DFT results

According to transition-state theory on r2SCAN+rVV10, the reaction C (adatom) + Ge (top layer) → C (top layer) + Ge (adatom) (an adatom's exchange into the top layer) on adsorbate-free Ge(001)-(2×1) (cell cross-section 2.56 nm² parallel to the surface) (remark: not checked against measurements) has a log10 of the rate constant of crossing the barrier in s⁻¹ (from an intermediate, 300 °C) of 10.9, a log10 of the rate constant of crossing the barrier in s⁻¹ (from an intermediate, 400 °C) of 11.1 and a log10 of the rate constant of crossing the barrier in s⁻¹ (from an intermediate, 500 °C) of 11.4.
According to HSE06 on r2SCAN geometries, an O atom (neighbours Ga at 1.87 Å (which has 4 O), In at 2.14 Å (5 O), In at 2.20 Å (4 O); 3.39 Å from the defect) at an O vacancy holding one H (charge 0; as H on metal; the missing O was bonded to 1 In, 1 Ga and 1 Zn; nearest metals Zn at 1.7 Å, Ga at 1.9 Å, In at 2.8 Å, Ga at 3.2 Å and Zn at 3.7 Å) in amorphous InGaZnO4 of low density (4.75 g/cm³) (remark: a learned potential made the glass; it may ionize in a larger cell; this form is never the stable one in HSE06) has a net s spin on the atom (in its PAW sphere) of 0.010 electrons and a net p spin on the atom (in its PAW sphere) of 0.032 electrons.
According to r2SCAN+rVV10, the reaction HfCl4 → HfCl3* + Cl* (dissociative adsorption) on pristine α-Al2O3(0001) (cell cross-section 1.37 nm² parallel to the surface) has a length of the new Hf-O bond in the product of 1.98 Å and a length of the new Cl-Al bond in the product of 2.13 Å.
At the r2SCAN+rVV10 level, P42/nmc-phase HfO2 whose cation sites are 6.25% Al and whose anion sites are 3.12% F (zero pressure, one Hf30Al2O62F2 SQS) (remark: this method missed its lab check; the cell is held, and may deform if free; functionals disagree widely) shows a mean static permittivity (at fixed strain) of 65.1, a lowest principal static permittivity (at fixed strain) of 18.3, a middle principal static permittivity (at fixed strain) of 70.2 and a highest principal static permittivity (at fixed strain) of 106.9.
According to PBE0-D3(BJ)//ωB97X-D3(BJ), the gas-phase dissociative electron attachment e⁻ + YCl2(SMe) → YCl(SMe) + Cl⁻ (remark: not checked against measurements) has a thermochemical threshold energy at 0 K of 1.78 eV.
At the DFT-PBEsol level, ZrO2 in the tetragonal P42/nmc structure with Cd replacing 9.38% of the cations, charge-balanced by vacancies on 4.69% of the O sites (zero pressure, one Zr29Cd3O61 SQS) (remark: not checked against measurements; the tetragonal cell is distorted, and is tetragonal only on average) shows a shortest edge of the pseudocubic cell of 5.087 Å, a middle edge of the pseudocubic cell of 5.117 Å and a longest edge of the pseudocubic cell of 5.128 Å.
According to RPBE//r2SCAN+rVV10, the removal of one surface atom as SnF4(g) on hydroxylated rutile SnO2(110), with 4.7 terminal OH and 4.7 bridging OH per nm², after adsorbing 6.2 HF per nm² (simulation cell with a 1.29 nm² cross-section parallel to the surface) (remark: not checked against measurements; an upper bound; sensitive to the slab's thickness) has a removal energy (at the easiest site found, with any ligands taken from the surface) of 3.45 eV.
According to ωB97M-V/SMD//B3LYP-D4, the wet-etch step in which aqueous HF2⁻ breaks the Ge-Si bond of the SiGe cluster model GeH2(OH)-SiH3 (microsolvated by 3 additional H2O, c(etchant) = 1 mol/L, direct path without an adduct) (remark: this method missed its lab check; ωB97M-V's barriers for Ge and SiGe are far above those from measured etch rates) has a gas-phase electronic part of the Gibbs energy barrier at 25 °C of 8.7 kJ/mol, a continuum solvation part of the Gibbs energy barrier at 25 °C of 81.0 kJ/mol, a zero-point part of the Gibbs energy barrier at 25 °C of 4.1 kJ/mol, a thermal enthalpy part of the Gibbs energy barrier at 25 °C of -0.1 kJ/mol and an entropic (-TΔS) part of the Gibbs energy barrier at 25 °C of 51.2 kJ/mol.
At the binary-encounter-Bethe (BEB) theory on Hartree-Fock orbitals with an ωB97M-V threshold level, gaseous AlMe2(OtBu) (name: (tert-butoxo)dimethylaluminium) (remark: not checked against measurements) shows a peak total electron-impact ionization cross section of 20.6 Å² and an electron energy at the peak of the ionization cross section of 76 eV.
According to scalar-relativistic LDA, an isolated neutral Y–Tl atom pair (lowest electronic state found, relative to the separated-atom limit) (remark: not checked against measurements) has an interaction energy (0.35 Å apart) of 10636.7 eV, an interaction energy (0.4 Å apart) of 7330.7 eV, an interaction energy (0.45 Å apart) of 5136.7 eV, an interaction energy (0.5 Å apart) of 3662.4 eV, an interaction energy (0.6 Å apart) of 2003.2 eV and an interaction energy (0.7 Å apart) of 1175.8 eV.
At the r2SCAN-D4//ωB97X-D3(BJ) level, the post-reaction complex of the silylation Al(C2H5)3 + Si2H6 → Al(C2H5)2(SiH3) + SiH3CH2CH3 in the gas phase (S = 0) (remark: not checked against measurements) shows an enthalpy at 298 K relative to the separated reactants of -37.8 kJ/mol.
According to DLPNO-CCSD(T)/CBS//B3LYP-D4 plus ωB97M-V/SMD solvation, the aqueous oxidation of the Si-H bond of Si(SiH3)2(OH)-H (a cluster model of silicon) by H2O2 (3 further explicit waters, etchant at 1 mol/L, multistep oxidation) (remark: this method missed its lab check) has a Gibbs energy of the reactant complex relative to the separated reactants (25 °C) of 27.7 kJ/mol, a Gibbs energy of the first transition state relative to the separated reactants (Si-O forms and 3 H transfers, 25 °C) of 97.2 kJ/mol, a Gibbs energy of the intermediate relative to the separated reactants (adduct, 25 °C) of 36.2 kJ/mol, a Gibbs energy of the second transition state relative to the separated reactants (H-O forms, Si-H breaks, O-O breaks and 2 H transfers, 25 °C) of 126.4 kJ/mol and a Gibbs energy of the product complex relative to the separated reactants (25 °C) of -425.8 kJ/mol.
According to ωB97M-V//ωB97X-D3(BJ), the gas-phase dissociative ionization e⁻ + GeMe3(CH2tBu) → GeMe2(CH2tBu) + CH3⁺ + 2 e⁻ (remark: not checked against measurements) has a thermochemical threshold energy at 0 K of 13.13 eV.
At the r2SCAN+rVV10 level, the reaction Ga(CH3)2* → GaCH3* + CH3* (decomposition of an adsorbed fragment; the group's CH3 moves to a surface Si atom that is three or more bonds from its site, and its Ga atom bonds to a surface Si atom that is two bonds from its site) at the two atoms of one dimer (Si-Ga(CH3)2 and Si-CH3) on otherwise clean Si(001)-2×1 (2.36 nm² cell) (remark: a state with two lone dangling bonds may have a lower, spin-polarized form) shows a zero-point correction to the reaction energy of 0.06 eV.
According to RPBE//rev-vdW-DF2, Cu(111) with adsorbed Si(CH3)2(CHCH2) (remark: the same calculation in rev-vdW-DF2 missed its lab check) has a formation energy (against CH4(g), SiH4(g) and H2(g)) of 3.69 eV.
At the DFT-HSE06 level, a complex of a F-for-O substitution and an Al-for-Hf substitution in monoclinic HfO2 (P2_1/c) (most stable configuration of each charge state) (remark: not checked against measurements) shows a lowest principal value of the elastic dipole (positive if it expands the crystal) (charge 0) of -10.5 eV, a middle principal value of the elastic dipole (positive if it expands the crystal) (charge 0) of -5.0 eV and a highest principal value of the elastic dipole (positive if it expands the crystal) (charge 0) of 0.6 eV.